DFT results

MnCr2Se4 in C2/m, no. 12 (at T = 300 K) was studied in r2SCAN meta-GGA, where its intragrain lattice thermal conductivity along a for a grain size of 100 nm equals 2.1 W m-1 K-1, its phonon thermal conductivity in the b direction inside one 100 nm grain equals 4.7 W m-1 K-1 and its κ_L ∥ c (within one 100 nm grain) equals 3.1 W m-1 K-1.

K2Ti4O9 (potassium tetratitanate) in C2/m, no. 12 (at T = 600 K) was studied in r2SCAN meta-GGA, where its intragrain lattice thermal conductivity along a for a grain size of 100 nm equals 0.91 W m-1 K-1, its phonon thermal conductivity in the b direction inside one 100 nm grain equals 2.6 W m-1 K-1 and its κ_L ∥ c (within one 100 nm grain) equals 1.7 W m-1 K-1.

ZnNiCoF6 in P-31c, no. 163 (at T = 300 K) was studied in r2SCAN+U, where its intragrain lattice thermal conductivity along a for a grain size of 100 nm equals 5.5 W m-1 K-1, its phonon thermal conductivity in the b direction inside one 100 nm grain equals 5.5 W m-1 K-1 and its κ_L ∥ c (within one 100 nm grain) equals 5.1 W m-1 K-1.

Within r2SCAN+U, MgCoGaO4 in P4122, no. 91 (at T = 300 K) is found to have an intragrain lattice thermal conductivity along a for a grain size of 100 nm of 18 W m-1 K-1, a phonon thermal conductivity in the b direction inside one 100 nm grain of 18 W m-1 K-1 and a κ_L ∥ c (within one 100 nm grain) of 20 W m-1 K-1.